PBEsol on HSE06 geometries run on nitrided GeO2/Ge(001), model's 3 Ge atoms bonded to two Ge and two N in the Ge in a stack (remark: atoms' shifts narrowly missed their lab check; one small model of the interface) finished: average initial-state Ge 2p core-level binding energy shift with respect to the mean line position within the germanium = 0.26 eV, lower end of the range of initial-state Ge 2p binding energy shifts from the average line inside the Ge = 0.16 eV, highest initial-state Ge 2p XPS chemical shift from the mean peak position inside the germanium = 0.35 eV
PBEsol on HSE06 geometries run on Al2O3 on Ge(001), model's 10 Ge atoms bonded to two Ge and two O in the Ge in a stack (remark: atoms' shifts narrowly missed their lab check; one small model of the interface) finished: average initial-state Ge 2p core-level binding energy shift with respect to the mean line position within the germanium = 0.25 eV, lower end of the range of initial-state Ge 2p binding energy shifts from the average line inside the Ge = -0.28 eV, highest initial-state Ge 2p XPS chemical shift from the mean peak position inside the germanium = 0.44 eV
PBEsol on HSE06 geometries run on nitrided SiO2 on Si0.75Ge0.25(110) strained to Si, model's 10 Ge atoms bonded to three Si and one Ge in the Si0.75Ge0.25 in a stack (remark: atoms' shifts narrowly missed their lab check; one small model of the interface) finished: average initial-state germanium 2p core-level binding energy shift with respect to the mean line position within the Si0.75Ge0.25 = 0.01 eV, lower end of the range of initial-state Ge 2p binding energy shifts from the average line inside the Si0.75Ge0.25 = -0.06 eV, maximum initial-state Ge 2p binding energy shift relative to the average line inside the Si0.75Ge0.25 = 0.04 eV
PBEsol on HSE06 geometries run on HfO2/SiO2 on s-Si0.75Ge0.25(001) (pseudomorphic to Si), model's 12 Ge atoms bonded to three Si and one Ge in the Si0.75Ge0.25 in a stack (remark: atoms' shifts narrowly missed their lab check; one small model of the interface; the alloy is an ordered stand-in) finished: average initial-state germanium 2p core-level binding energy shift with respect to the mean line position within the Si0.75Ge0.25 = -0.05 eV, lower end of the range of initial-state Ge 2p binding energy shifts from the average line inside the Si0.75Ge0.25 = -0.30 eV, maximum initial-state Ge 2p binding energy shift relative to the average line inside the Si0.75Ge0.25 = 0.09 eV